Formula & Symmetry & Case & Method & Remark & Result \\
\hline
AuCu4Zn4 & I4/mmm & Hg_Zn center, substituted fraction x = 1/12 & WC & - & near-Fermi-level density of states (DOS, window half-width ≈ 0.4 eV) 0.286 states/eV per atom \\
NbTeSeI2 & C2/m & - & LDA & - & calculated band gap Eg 0.55 eV \\
Pt5Zn2Al(100) & Pbam & 10.8 Å thick & r²SCAN+SOC & doubtful: it includes the strain energy of another functional's geometry & E_surf 1.95 J/m² \\
Li3OsO4(010) & C2/m & 7.2 Å thick & N12 & not the ground state & vacuum work function 4.61 eV \\
WMo3S4Te4 & Pmm2 & neutral Mo_Te center (next to 3 Mo), simulation box of 24 atoms & LDA & - & calculated max. energy gap near EF 0.323 eV; calculated E_gap (HOMO-LUMO) 0.000 eV \\
VIrCuGa & F-43m & - & PET-OMat-S (machine-learned potential) & - & ΔHf -0.28 eV/atom \\
RhFeNi2O6 & R3 & Ru substituting for Rh, 1 in 4 & PBEsol & - & calculated E_gap (HOMO-LUMO) 0.000 eV \\
Ga2Al5As7 & R3m & neutral Al-on-Ga antisite (site 1 of 2), 42-atom cell & HSE06 & - & calculated max. energy gap near EF 1.965 eV; calculated E_gap (HOMO-LUMO) 1.965 eV \\
AuCu7Sn8 & P-3m1 & neutral V_Sn center (site 2 of 4), simulation box of 48 atoms & PBEsol & - & near-Fermi-level density of states (DOS, window half-width ≈ 0.4 eV) 0.343 states/eV per atom \\
DySI & Pmmn & sheet, 1 layer & LDA & not the ground state & total magnetic moment per atom 1.67 Bohr magnetons per atom \\
MgCu5(10-10) & R32 & 7.8 Å thick & r2SCAN & - & near-Fermi-level density of states (DOS, window half-width ≈ 0.2 eV) 0.321 states/eV per atom \\
TaS2H & R3m & P_S center (site 1 of 2), substituted fraction x = 1/14 & r²SCAN+D3(BJ) & - & unit-cell edge length a 3.335 Å; unit-cell parameter c 18.50 Å; mean distance between the dopant and its 6 nearest neighbours 2.492 Å; atomic volume change ΔΩ/Ω0 -1.052 % \\
SrCaInN & Cmcm & Pb_Ca center, substituted fraction x = 1/8 & r2SCAN & - & unit-cell edge length a 3.639 Å; b 21.11 Å; unit-cell parameter c 5.010 Å; mean distance between the dopant and its 4 nearest neighbours 2.478 Å; atomic volume change ΔΩ/Ω0 -1.376 % \\
Ta2Mo3 & P4/mmm & - & EAM (force field) & without LO-TO splitting & highest-frequency Γ mode without LO–TO splitting 226 1/cm \\
MoAl & P4/nmm & - & r2SCAN & - & elastic constant C33 271.5 GPa; elastic constant C44 136.9 GPa; Poisson's ratio (Voigt–Reuss–Hill average) 0.241; polycrystalline longitudinal elastic wave velocity vl 6.973 km s⁻¹; speed of sound (shear waves, polycrystal) 4.075 km s⁻¹; Debye temperature (elastic) 542.7 K \\
V5Mn6Si(010) & Cmmm & 12.0 Å thick & PBEsol & doubtful & E_surf 3.54 J/m² \\
SrZn3(11-20) & R-3m & 6.5 Å thick & r2SCAN & - & E_surf 0.85 J/m² \\
Hg3S2Se & Cm & neutral V_Hg center (next to 3 S and 1 Se), simulation box of 36 atoms & r2SCAN & - & mean outward displacement of first-shell atoms from the defect site -0.176 Å; maximum displacement of a host atom from its unrelaxed position 0.261 Å \\
WMo & P4/nmm & - & HSE06 & - & calculated band gap Eg 0.00 eV \\
Pb5CdS6 & P-3m1 & - & HSE06 & doubtful & electron band mass 0.26 m_e \\
BaPd4Ge4 & I4/m & (001) surface, 4.8 Å film & PBEsol & - & vacuum work function 4.68 eV \\
ZrMn6AlSn5 & P-6m2 & Sb_Sn center (site 2 of 4), with 6.67% antimony & PBEsol+DMFT & - & largest lasting magnetic moment of any d shell in the paramagnetic regime 2.205 μB; maximum equal-time d-shell moment 2.788 μB \\
PoSe3(001) & Im-3m & 17.6 Å thick & r²SCAN+SOC & doubtful: it includes the strain energy of another functional's geometry & E_surf 0.10 J/m² \\
InGa3Al2P6 & C2 & (100) surface, 11.7 Å film & BEEF-vdW & doubtful: it includes the strain energy of another functional's geometry & E_surf 0.89 J/m² \\